Calculations on the SnS-type SnTe monolayer (at -2% biaxial strain, uniform polarization reversal at fixed lattice, s is the path length over all atoms) with r2SCAN+rVV10 (remark: not checked against measurements) yield a metal-atom polar displacement along the armchair axis (s = 0.03 Å) of 0.08 Å, a metal-atom polar displacement along the armchair axis (s = 0.06 Å) of 0.06 Å, a metal-atom polar displacement along the armchair axis (s = 0.08 Å) of 0.04 Å, a metal-atom polar displacement along the armchair axis (s = 0.11 Å) of 0.01 Å and a metal-atom polar displacement along the armchair axis (s = 0.15 Å) of 0.00 Å.